Simulation summary

rearranged amorphous Si3N4 with F and NH, one impact of a neutral 25 eV He atom, θi = 0°, b = 1.77 Å from H at +0.7 Å and 1.30 Å from N at 0 Å relative to the top, T_slab = 0 K, depth positive below the host's top atom and negative above by r2SCAN molecular dynamics (remark: one trajectory, not a mean; a learned potential made the glass) => kinetic energy of the slab (at 11.9 fs) 1.55 eV, kinetic energy of the slab (at 13.1 fs) 2.64 eV, kinetic energy of the slab (at 27.5 fs) 3.40 eV, kinetic energy of the slab (at 42.1 fs) 4.91 eV, kinetic energy of the slab (at 55 fs) 5.79 eV, kinetic energy of the slab (at 70.4 fs) 5.16 eV
initially clean Si(100)-p(2×2) buckled-dimer surface with F at a coverage of 13.5 × 10¹⁴ cm⁻², one impact of a neutral 50 eV Ar atom, perpendicular incidence, aimed 0.1 Å off the highest Si atom, path 1.30 Å from F (0.8 Å above the top) and 1.50 Å from F (0.6 Å above the top), substrate at 0 K, depths from the host's highest atom, positive downward, negative above by r2SCAN molecular dynamics (remark: one trajectory, not a mean) => kinetic energy of the slab (at 0.8 fs) 0.00 eV, kinetic energy of the slab (at 5 fs) 0.00 eV, kinetic energy of the slab (at 9.2 fs) 0.03 eV, kinetic energy of the slab (at 13.6 fs) 0.92 eV, kinetic energy of the slab (at 19 fs) 14.65 eV, kinetic energy of the slab (at 20.2 fs) 21.79 eV